DFT results

When substitutional ruthenium on an tungsten site in a-W50Si20N30 (site-averaged) is calculated with PBEsol on r²SCAN geometries (remark: not checked against measurements; a learned potential made the glass; sites were chosen for an easy hop of the host's atom), the binding energy to a neighbouring W vacancy (positive if they attract) is 0.15 eV, the barrier to hop into a neighbouring W vacancy is 1.28 eV and the activation energy of the vacancy hop relative to W's own (barrier difference less binding) is -0.36 eV.

We ran r²SCAN+rVV10//rev-vdW-DF2 on CN adlayer/β-Mo2N(001) (Mo/N-terminated) (in-plane cell area 1.08 nm²) (remark: not checked against measurements; the surface itself rearranges) and found that its mean formation energy per adsorbate (10.2 per nm², against CH4(g), NH3(g) and H2(g)) is 2.63 eV, its mean formation energy per adsorbate (11.1 per nm², against CH4(g), NH3(g) and H2(g)) is 2.80 eV and its mean formation energy per adsorbate (13.0 per nm², against CH4(g), NH3(g) and H2(g)) is 3.06 eV.

When O interstitial in 3:2:1 (In:Ga:Zn) amorphous In-Ga-Zn oxide (at a site where it rests at charge 0 as a peroxide ion, with O bonded to Ga at 1.94 Å, Ga at 2.00 Å, and O bonded to Zn at 1.97 Å, Zn at 2.35 Å, Fermi level at the conduction band minimum, against ½O2) is calculated with HISS (remark: a learned potential made the glass; not checked against measurements, and a related check on crystals missed; one site in one model), the formation energy (charge 0) is 1.11 eV and the formation energy (charge -2) is -1.40 eV.

When one HF molecule in amorphous SiO2 with one OH group to six Si (modelled as Si36O75H6) is calculated with transition-state theory on rev-vdW-DF2 on r²SCAN+rVV10 geometries (remark: not checked against measurements; the glass is a bond-switching model; may hold only below about 10^1 Pa; uncertain by an order of magnitude or more; a real film may be far more permeable; in some cells a lower path may be missing), the log10 of the permeability in mol/(m s Pa) (dilute gas, 25 °C, median over 5 cells) is -18.7.

When an N atom (bonded to 2 C and Hf; N-C 1.45 Å, N-Hf 2.09 Å) of intact adsorbed HfCp(NMe2)3 on Ir(111), with a quarter layer of O in fcc hollows (2×2) (coverage 0.98 per nm²) is calculated with r²SCAN on r²SCAN+rVV10 geometries, the Bader charge of N (ground state) is -1.27 e.

When the initial uptake of MoO2Cl2 after the inhibitor butylphosphonic acid (100 Pa; a full layer wherever it stays) on clean (0001) surface of ruthenium in comparison with amorphous HfO2 bearing 6.7 OH per square nanometer (partial pressure of the precursor: 10 Pa) is calculated with transition-state theory on rev-vdW-DF2//r²SCAN+rVV10 (no better than guessing on published processes) (remark: this method missed its lab check on sticking probabilities; first steps on ideal surfaces, not a film's selectivity; one patch of a glass that a learned potential made; the limits are for a further step that takes 1 s or no time; this approach missed its lab check on selectivity; uptake on HfO2 is rough), the lower limit of log10 of the uptake rate on Ru(0001) over that on HfO2 (250 °C) is -8.0 and the upper limit of log10 of the uptake rate on Ru(0001) over that on HfO2 (250 °C) is 3.9.

We ran LAK on r²SCAN geometries on GaAs (F-43m) with Mg on 6.25% of the Ga sites (1.4×10²¹ cm⁻³) (periodic array of neutral dopants, at the undoped r2SCAN lattice, no spin-orbit coupling) (remark: the same calculation in HSE06 missed its lab check) and found that its calculated change in the band gap on doping (between the host-like band edges) is 0.070 eV.

We ran scalar-relativistic r²SCAN on an isolated pair of neutral Pd and Te atoms (lowest electronic state found, head-on collision, by centre-of-mass energy) (remark: not checked against measurements) and found that its distance of closest approach (at 1 eV) is 1.897 Å, its distance of closest approach (at 3 eV) is 1.826 Å, its distance of closest approach (at 10 eV) is 1.674 Å, its distance of closest approach (at 30 eV) is 1.476 Å, its distance of closest approach (at 100 eV) is 1.221 Å and its distance of closest approach (at 300 eV) is 0.974 Å.

We ran HISS on interstitial H near the interface of amorphous SiO2 on amorphous InGaZnO4 (model 2) (on the a-SiO2 side, 0.9 Å from interface 2, bonds: 1 O at charge +1, 1 Zn at charge -1) (remark: one site in one model; its depth differs with its charge; the same calculation in HSE06 missed its lab check) and found that its effective correlation energy U (charge 0) is -3.75 eV.

We ran transition-state theory on ωB97M-V//r²SCAN+rVV10 on tetrakis(dimethylamido)hafnium adsorbed on a full inhibitor layer of ethanol (bound by EtOH + OH* → C2H5O* + H2O; 5.4 per nm²), less one molecule per cell, on amorphous Al2O3 surface with an OH density of 7.2 nm⁻² (A = 1.11 nm² per cell) (remark: not checked against measurements; one patch of a glass that a learned potential made; the slab has a lower form; with estimated vibrations) and found that its Arrhenius activation energy of molecular desorption (250 °C) is 0.88 eV, its log10 of the rate constant of molecular desorption in s⁻¹ (150 °C) is 8.6, its log10 of the rate constant of molecular desorption in s⁻¹ (250 °C) is 10.6 and its log10 of the rate constant of molecular desorption in s⁻¹ (350 °C) is 12.0.

When a Zn atom (bonded to 4 O; 3.77 Å from the defect) at interstitial H (charge +1; as a hydroxyl; nearest metals In at 2.6 Å, In at 2.7 Å, Zn at 3.0 Å, Zn at 3.6 Å and Zn at 3.8 Å) in amorphous InGaZnO4 with a low mass density of 4.75 g cm⁻³ is calculated with HSE06 on r²SCAN geometries (remark: such values missed their lab check; a learned potential made the glass), the quadrupole coupling C_Q of ⁶⁷Zn is -15.5 MHz.

We ran B3LYP-D4/C-PCM on aqueous GeF3-SiH3 (before any attack on the bond shown by the dash) and found that its Ge-Si distance (bond to the leaving group) is 2.409 Å.

We ran HSE06-D3(BJ)//r²SCAN+rVV10 on the reaction O-H* + Si2H6 → O-SiH2(SiH3)* + H2 (first ligand exchange) on α-cristobalite SiO2(101) at a hydroxyl coverage of 4.9 nm⁻² (one OH per silanol Si) (in-plane supercell area of 1.63 nm²) and found that its lowest unoccupied level of the slab (after the step, with any gaseous product gone, relative to vacuum) is -1.32 eV.

We ran LAK + Boltzmann transport with a constant mean free path on tetragonal Au2Nb3 (I4/mmm) (r²SCAN geometry) (remark: not checked against measurements) and found that its transverse orbital magnetoresistance Δρ/ρ (averaged over three axes, with field times mean free path at 100 T nm) is 1.9 %, its transverse orbital magnetoresistance Δρ/ρ (averaged over three axes, with field times mean free path at 1000 T nm) is 47 %, its longitudinal orbital magnetoresistance Δρ/ρ (averaged over three axes, with field times mean free path at 100 T nm) is 1.0 % and its longitudinal orbital magnetoresistance Δρ/ρ (averaged over three axes, with field times mean free path at 1000 T nm) is 24 %.

We ran rev-vdW-DF2 on gaseous B3N3H6 (SMILES B1NBNBN1) (from the crystal with space group P43212, 4 formula units per primitive cell) and found that its dipole moment is 0.00 D, its lowest harmonic wavenumber is 280 cm-1 and its mean B-N bond length is 1.432 Å.

When a vacuum-separated Hf0.5Zr0.5O2 (112) slab containing 8 cation planes and constructed from the tetragonal structure (space group P42/nmc) (hkl for a 3.6 × 3.6 × 5.2 Å cell, Hf/Zr planes alternating, 1 × (O → NH) per face per 37 Å²) is calculated with r²SCAN+rVV10 (remark: not checked against measurements), the energy of the crystal that it was cut from relative to the bulk monoclinic (P21/c) phase is 94.9 meV per cation.